Calculated properties

| compound | symmetry | system | method | remark | Ea of Ta net-transport diffusivity (not tracer) at 300 °C, ⊥ c [eV] | common logarithm of the basal-plane net-transport diffusivity (not the tracer value) of tantalum in cm²/s at 100 °C | common logarithm of the basal-plane net-transport diffusivity (not the tracer value) of tantalum in cm²/s at 300 °C | common logarithm of the basal-plane net-transport diffusivity (not the tracer value) of tantalum in cm²/s at 400 °C | basal-plane Arrhenius prefactor of the net-transport diffusivity of Ta, not tracer [cm²/s] | activation volume for net-transport (non-tracer) diffusion of Ta in the basal plane [atomic volumes] |
|---|---|---|---|---|---|---|---|---|---|---|
| Ta₂Si (ditantalum silicide) | I4/mcm | stoichiometric composition | r2SCAN + transition-state theory with r2SCAN vibrations | this method missed its lab check on diffusion in compounds; a lower path may exist | 5.81 | -79.6 | -52.2 | -44.6 | 0.07 | 1.09 |